Computed values

Cs$_{2}$BaF$_{4}$ [Cmce] | r²SCAN+rVV10 | density 4.37 g/cm³ | energy above competing phases 76 meV/atom | cohesive energy 4.45 eV/atom
Bi$_{2}$HgTe$_{3}$ [R$\bar{3}$m] | r²SCAN+rVV10 | density 7.92 g/cm³ | cohesive energy 2.40 eV/atom
MgZnTe$_{2}$ [I$\bar{4}$2d] | r2SCAN | density 4.60 g/cm³ | energy above competing phases 14 meV/atom | cohesive energy 2.73 eV/atom
TlSrI₃ [Cmcm] | r²SCAN+rVV10 | density 5.30 g/cm³ | energy above competing phases 11 meV/atom | cohesive energy 3.19 eV/atom
Mg6Ni16Si7 [Fm-3m] | r2SCAN | density 6.05 g/cm³ | energy above competing phases -59 meV/atom | cohesive energy 4.58 eV/atom | states at Fermi level 0.58 per eV per atom
NiCoF$_{4}$ [P2$_{1}$/c] | r2SCAN | density 5.19 g/cm³ | energy above competing phases 34 meV/atom | cohesive energy 4.37 eV/atom
TbAuIn [P$\bar{6}$2m] | r2SCAN | density 11.39 g/cm³ | energy above competing phases -59 meV/atom | states at Fermi level 0.38 per eV per atom
MAX-phase Hf$_{2}$SnN | r2SCAN | density 12.24 g/cm³ | cohesive energy 6.28 eV/atom | states at Fermi level 0.37 per eV per atom
Heusler LaAu$_{2}$In | r2SCAN | density 11.52 g/cm³ | cohesive energy 4.06 eV/atom | states at Fermi level 0.44 per eV per atom
Sc$_{2}$Cu$_{3}$Sn$_{3}$ [P6$_{3}$/mcm], spin polarisation off | r2SCAN | density 6.67 g/cm³ | cohesive energy 3.97 eV/atom | states at Fermi level 0.554 per eV per atom
Sr2AsI2 [C2/m] | r²SCAN+rVV10 | density 4.54 g/cm³ | energy above competing phases 25 meV/atom | cohesive energy 3.64 eV/atom
NdPt$_{2}$B [P6$_{2}$22] | PBE | density 13.02 g/cm³ | energy above competing phases -61 meV/atom | states at Fermi level 0.27 per eV per atom
YCo$_{3}$Ni$_{2}$ [P6/mmm] | PBEsol | density 8.10 g/cm³ | states at Fermi level 1.31 per eV per atom
rhombohedral Fe$_{2}$(SO$_{4}$)$_{3}$ | r2SCAN | density 3.02 g/cm³ | energy above competing phases -175 meV/atom | cohesive energy 4.58 eV/atom; vs experiment: density = 3.1 g/cm³ (rhombohedral, 298 K)
BaZnGa [Pmma] | r2SCAN | density 5.25 g/cm³ | cohesive energy 2.49 eV/atom | states at Fermi level 0.71 per eV per atom
Mg$_{2}$(SeO$_{3}$)(TeO$_{3}$) [Pmn2$_{1}$] | r2SCAN | density 4.91 g/cm³ | energy above competing phases 69 meV/atom | cohesive energy 4.31 eV/atom